[OFR2] Cr3Fe (#166) (remark: doubtful: it includes the strain energy of another functional's geometry): formation enthalpy = 0.11 eV per atom
[HSE06] BaSbO2Cl (Cmcm), (100) surface, 8.7 Å film: calculated energy gap = 2.70 eV
[PET-MAD-S 1.6 (machine-learned potential)] Sc2SbSe (Pmmn): G_VRH = 44.41 GPa, polycrystalline Young's modulus (Hill) = 111.7 GPa, Poisson's ratio νH in the Hill approximation = 0.257, speed of sound (longitudinal, polycrystalline) = 5.137 km s⁻¹, polycrystalline transverse sound velocity = 2.938 km s⁻¹, Debye temperature from elastic constants = 339.5 K
[HSE06] Sc4Si3 (#220), substitutional C on the Si site (C(Si)), 1/12 substitution: substitution energy = 1.72 eV